Calculated properties

* Al₆Fe (space group #63), (111) facet: the study of adsorption in HSE06 (starting from r2SCAN's structures) adsorption energy of Cl by HSE06 -1.71 eV
* Ti₁₆Li₇N₂₄ (space group #47), (001) facet: the study of adsorption in HSE06 (starting from r2SCAN's structures) adsorption energy of Cl by HSE06 0.90 eV
* W₅Mg₃Li₂N₁₀ (space group #63), (001) facet: the study of adsorption in HSE06 (starting from r2SCAN's structures) adsorption energy of Cl by HSE06 -2.76 eV
* ZnMg₂ (space group #147), (0001) facet: the study of adsorption in HSE06 (starting from r2SCAN's structures) adsorption energy of Cl by HSE06 -1.67 eV